Calculated properties

Formula & Symmetry & Case & Functional & Result \\
\hline
delafossite CuAlO2 & R-3m & Al 2p3/2 core level & HSE06 hybrid DFT & EB measured from E_VBM 72.71 eV \\
PbSnTe2 & P4/mmm & Pb 4f7/2 core level & HSE06 hybrid DFT & EB measured from E_VBM 136.46 eV \\
delafossite CuLaO₂ & - & Cu 2p core level, reference: copper, in space group 225 & r2SCAN meta-GGA & EB measured from E_VBM 932.13 eV; ΔBE -0.57 eV; initial-state BE shift -1.83 eV; final-state relaxation component of ΔBE 1.26 eV \\
Ca₃SiO & #62 & Ca 2p3/2 core level & HSE06 hybrid DFT & EB measured from E_VBM 345.24 eV \\
Ag₃NSeO₃ & #161 & N 1s core level, reference: TiN, in space group 225 & r2SCAN meta-GGA & EB measured from E_VBM 396.81 eV; ΔBE -0.36 eV; initial-state BE shift -1.02 eV; final-state relaxation component of ΔBE 0.67 eV \\
TiBa₃O₅ & #140 & O 1s core level, reference: IrO2, in space group 136 & r2SCAN meta-GGA & EB measured from E_VBM 528.48 eV; ΔBE -1.52 eV; initial-state BE shift -2.85 eV; final-state relaxation component of ΔBE 1.33 eV \\
tetragonal platinous sulfide & - & S 2p core level, reference: 2H-TaS2, in space group 194 & r2SCAN meta-GGA & EB measured from E_VBM 162.44 eV; ΔBE 1.63 eV; initial-state BE shift 1.47 eV; final-state relaxation component of ΔBE 0.16 eV \\
SnCdCu₂Te₄ & #121 & Cu 2p core level, reference: copper, in space group 225 & r2SCAN meta-GGA & EB measured from E_VBM 932.63 eV; ΔBE -0.07 eV; initial-state BE shift -0.88 eV; final-state relaxation component of ΔBE 0.81 eV \\
yttrium cyanamide & #12 & N 1s core level & HSE06 hybrid DFT & EB measured from E_VBM 395.64 eV \\
wurtzite-stannite MgCu₂SiS₄ & - & Mg 2p3/2 core level & HSE06 hybrid DFT & EB measured from E_VBM 49.97 eV \\
wolframite-type magnesium wolframate & - & Mg 2p3/2 core level & HSE06 hybrid DFT & EB measured from E_VBM 46.78 eV \\
SnGe₃O₈ & #71 & O 1s core level & HSE06 hybrid DFT & EB measured from E_VBM 527.50 eV \\
Sr2Sn & Pnma & Sr 3d core level, reference: strontium, in space group 225 & r2SCAN meta-GGA & EB measured from E_VBM 133.62 eV; ΔBE -0.58 eV; initial-state BE shift -0.86 eV; final-state relaxation component of ΔBE 0.28 eV \\
silver tetrathioarsenate & #31 & As 3d5/2 core level & HSE06 hybrid DFT & EB measured from E_VBM 42.32 eV \\
Al₃GaN₄ & #6 & N 1s core level, reference: TiN, in space group 225 & r2SCAN meta-GGA & EB measured from E_VBM 394.99 eV; ΔBE -2.18 eV; initial-state BE shift -3.60 eV; final-state relaxation component of ΔBE 1.42 eV \\
2H-copper scandium oxide & #194 & O 1s core level & HSE06 hybrid DFT & EB measured from E_VBM 528.29 eV \\
O1-nickel(IV) oxide & #164 & Ni 2p3/2 core level & HSE06 hybrid DFT & EB measured from E_VBM 853.35 eV \\
Ga₃CuP₂Se₂ & #115 & Cu 2p3/2 core level & HSE06 hybrid DFT & EB measured from E_VBM 929.62 eV \\
hafnium zirconate & #65 & O 1s core level, reference: IrO2, in space group 136 & r2SCAN meta-GGA & EB measured from E_VBM 528.05 eV; ΔBE -1.95 eV; initial-state BE shift -3.56 eV; final-state relaxation component of ΔBE 1.62 eV \\
NpK₃O₂F₅ & #88 & F 1s core level & HSE06 hybrid DFT & EB measured from E_VBM 680.01 eV \\
NbLaBa₂O₆ & #12 & La 3d5/2 core level & HSE06 hybrid DFT & EB measured from E_VBM 826.34 eV \\
rhombohedral yttrium oxide fluoride & - & F 1s core level & HSE06 hybrid DFT & EB measured from E_VBM 681.32 eV \\
FeCa₂N₂ & #12 & N 1s core level & HSE06 hybrid DFT & EB measured from E_VBM 394.53 eV \\
barium zirconium oxide & #140 & O 1s core level, reference: IrO2, in space group 136 & r2SCAN meta-GGA & EB measured from E_VBM 527.57 eV; ΔBE -2.43 eV; initial-state BE shift -3.87 eV; final-state relaxation component of ΔBE 1.44 eV \\